RPBE gives F diffusion along the Σ5 (001) twist grain boundary in bcc Mo (remark: the same calculation in r2SCAN missed its lab check) an energy of the segregated solute minus that at its most stable site in bulk Mo of -2.14 eV.